Task: estimate the r2SCAN result for Y$_{3}$Au$_{7}$In$_{2}$ intermetallic [I4/mmm, #139].
Answer: shear modulus 18 GPa and Young's modulus 51 GPa

Q: What does r2SCAN+rVV10 give for ScCr$_{2}$N$_{3}$ (scandium chromium nitride) [P-3m1, #164]?
A: The largest atomic moment is 2.31 μB, the magnetisation is 0.00 T and the lead of parallel spins over the best other order is -177.2 meV per magnetic atom.

Task: estimate the r2SCAN result for Sm$_{2}$ZrS$_{5}$ (samarium zirconium sulfide) [Pnma, #62] (remark: 4f moments left out).
Answer: net magnetic moment 0.00 μB per atom

Q: What does r2SCAN give for W$_{2}$CrB$_{5}$ (tungsten chromium boride) [Amm2, #38]?
A: The largest atomic moment is 1.76 μB, the magnetisation is 0.26 T, the size of the spin polarisation at Fermi level is 1 % and the lead of parallel spins over the best other order is 58 meV per magnetic atom.